| Compound | Symmetry | System | Method | Remark | E_surf [J/m^2] | measured |
|---|---|---|---|---|---|---|
| CoAgCu2 | P-6m2 | (11-20) surface, 6.5 Å film | r2SCAN meta-GGA | doubtful: it includes the strain energy of another functional's geometry | 1.4 | - |
| CuSbS2(100) slab | Pmn2_1, #31 | t_film = 7.7 Å | GGA-PBE | doubtful: it includes the strain energy of another functional's geometry | 0.1 | - |
| TiO2 (titanium oxide) | Pnma, #62 | (001) surface plane, t_film = 4.5 Å | WC | doubtful: it includes the strain energy of another functional's geometry | 0.9 | TiO2 (rutile, P42/mnm): mean surface energy 2.2 J/m² (anhydrous surface) |
| rock salt NaBr(110) slab | Fm-3m, #225 | t_film = 6.3 Å | AM05 | - | 0.3 | NaBr (Fm-3m): surface energy 0.178 J/m² ((001) face, extrapolated to 0 K, cleavage or contact angle) |